First-principles data

We ran RPBE//r2SCAN+rVV10 on the reaction O-Mg(C5H5)* + O3 → O-Mg(C5H5O3)* (oxidant's insertion; following O-H* + MgCp2 → O-Mg(C5H5)* + CpH; the grafted Mg is bonded to one O and one OH of the surface) on silanol-terminated SiO<sub>2</sub>(101) in the α-cristobalite structure, α<sub>OH</sub> = 4.9 OH/nm² (single silanols only) (periodic surface cell, 1.63 nm²) (remark: not checked against measurements; other bonds change too) and found that its reaction energy from separated reactants to product is -2.22 eV.
When an O atom (bonded to 3 In and 1 Ga; 3.70 Å from the defect) at an O vacancy holding one H (charge -1; as H on metal; the missing O was bonded to 3 In and 1 Zn; nearest metals In at 1.9 Å, Zn at 2.2 Å, In at 2.3 Å, In at 2.5 Å and Ga at 3.2 Å) in amorphous In-Ga-Zn oxide (In:Ga:Zn = 4:1:1) is calculated with LAK on r2SCAN geometries (remark: such values missed their lab check; a learned potential made the glass; it may ionize in a larger cell; metals trap two of the electrons, and in HSE06 such forms are almost never as stable as charge +1), the ¹⁷O quadrupole coupling C_Q (eQV_zz/h) is 2.31 MHz.
When a Ge vacancy (charge -2; 4.9 Å into the Si0.5Ge0.5 from the interface; nearest its centre are Si at 1.2 Å, Si at 2.1 Å and Ge at 2.1 Å) in a stack of coherent Si<sub>0.5</sub>Ge<sub>0.5</sub>/Si(001) heterostructure with Si<sub>0.5</sub>Ge<sub>0.5</sub> strained to the substrate is calculated with PBEsol on HSE06 geometries (remark: atoms' shifts narrowly missed their lab check; one small model of the interface), the change in initial-state Si 2p binding energy caused by the defect at one atom 1.2 Å from its centre is 0.43 eV, the change in initial-state Si 2p binding energy caused by the defect at one atom 2.1 Å from its centre is -0.49 eV, the defect-induced Ge 2p BE shift without final-state effects (one atom 2.1 Å from the defect center, lower signed value of the 2 site types there) is -0.65 eV, the initial-state Ge 2p core-electron binding energy shift (ΔCEBE) induced by the defect on one atom lying 2.1 Å from its centre, the higher in value of 2 classes at that radius is -0.59 eV, the defect-induced initial-state Ge 2p binding-energy shift averaged over 2 atoms 3.5 Å from the defect center is -0.56 eV and the change in initial-state Si 2p binding energy caused by the defect at one atom 3.5 Å from its centre is -0.42 eV.
When gaseous Sb(NCO)3⁻ (doublet, anion of: tris(isocyanato)antimony) is calculated with ωB97X-D3(BJ), the Hirshfeld charge on Sb is 0.43 e, the least positive Hirshfeld charge on one isocyanato ligand is -0.55 e, the most positive Hirshfeld charge on one isocyanato ligand is -0.35 e, the Hirshfeld spin population on the Sb atom is 0.80, the lowest Hirshfeld spin population on one isocyanato ligand is 0.06 and the highest Hirshfeld spin population on one isocyanato ligand is 0.08.
We ran HSE06 on r2SCAN geometries on interstitial Rh in amorphous In<sub>2</sub>O<sub>3</sub> (mean over the most stable site of each cell) (remark: not checked against measurements; a learned potential made the glass; charge or spin leaves the guest in some cells; an electronic state is unsure; a charge between them is left out, as it didn't stay on the guest; inside a band) and found that its (3+/-) defect level above the top of the valence band is 2.23 eV.
When the aqueous cleavage of the Si-O bond of Si(OH)3-OSO2OH (a cluster model of SiO2 in sulfuric acid) by H2PO4⁻ (microsolvated by 3 extra waters, 1 mol/L etchant, associative route) is calculated with ωB97M-V/SMD//B3LYP-D4 (remark: this method missed its lab check), the relative Gibbs energy of the pre-reactive complex (25 °C, separated reactants as zero) is -63.5 kJ/mol, the activation free energy from the separated reactants to the first transition state (Si–O bond formation) at 25 °C is -38.2 kJ/mol, the ΔG of the adduct intermediate with respect to the separate reactants at 25 °C is -53.0 kJ/mol, the G<sub>rel</sub>(TS2) at 25 °C (Si–O bond rupture, isolated reactants = 0) is -36.3 kJ/mol and the Gibbs free energy change from the separated reactants to the product complex at 25 °C is -87.5 kJ/mol.
We ran r2SCAN+rVV10 on BMe3 adsorbed on bare monoclinic HfO2(-111) (associative (non-dissociative) adsorption at 0.76 nm⁻²) and found that its shortest bond length between an C atom of the adsorbate and an Hf atom of the surface is 2.64 Å, its shortest bond length between an B atom of the adsorbate and an O atom of the surface is 1.59 Å, its largest B-C bond length change upon adsorption is 0.073 Å and its largest C-H bond length change upon adsorption is 0.017 Å.
We ran PBEsol ΔSCF on r2SCAN+rVV10 geometries on a Cl atom (bonded to 3 Ir of the surface) of reacted MoOCl4 (split into Cl3MoO (on Ir and O) and Cl (on Ir)) on Ir(111), with a quarter layer of O in fcc hollows (2×2) (coverage 0.98 per nm²) (remark: not checked against measurements; other products may be lower) and found that its Cl 2p3/2 binding energy shift relative to Cl bonded to Mo in gas-phase MoOCl<sub>4</sub> (work function of the adsorbate-free surface added) is -1.41 eV.
When an O atom (bonded to 2 In, 1 Ga and 1 Zn; 3.40 Å from the defect) at interstitial H (charge +1; as a hydroxyl; nearest metals In at 2.6 Å, In at 2.6 Å, In at 2.6 Å, Zn at 2.7 Å and Zn at 3.0 Å) in amorphous phase of InGaZnO<sub>4</sub> (3 K/ps quench) is calculated with r2SCAN (remark: not checked against measurements; a learned potential made the glass; without the cell's charged background, about 0.2 eV higher per unit of positive charge; with the core hole its sign may differ), the O 1s binding energy shift without final-state effects, relative to the O average in the defect-free film is -0.06 eV and the change in the atom's initial-state O 1s binding energy on introducing the defect is 0.08 eV.
When Cl on C's site next to vanadium (V, which isn't a vacancy) on Si's site in 4H-SiC (P63mc) (4H polytype, charge +2, spin 1, on the quasi-cubic site of C and the quasi-cubic site of Si, about C3v symmetry, nucleus: V with 4 C at 1.98 to 2.41 Å and 1 Cl at 2.35 Å, part of the defect and with the most spin) is calculated with r2SCAN on HSE06 geometries (remark: not checked against measurements), the eQV_zz/h (⁵¹V) is -4.85 MHz.
When the aqueous cleavage of the Si-O bond of Si(OSiH3)3-OH (a cluster model of SiO2) by water (helped by acetic acid) (3 further explicit waters, etchant at 1 mol/L, an alternative to the lowest path found, associative path) is calculated with ωB97M-V/SMD//B3LYP-D4 (remark: this method missed its lab check), the largest free energy barrier at 25 °C measured from the reactants or any preceding minimum is 76.4 kJ/mol.
We ran HSE06 on the C<sub>Al</sub>-La<sub>Al</sub> associate in α-Al<sub>2</sub>O<sub>3</sub> (charge 0, spin 1/2, about C1 symmetry, nucleus: O with 1 C at 1.34 Å and 2 Al at 1.90 to 2.05 Å, 1.34 Å from the atom with the most spin) and found that its p-projected spin magnetization within the atom's PAW sphere is 0.046 electrons.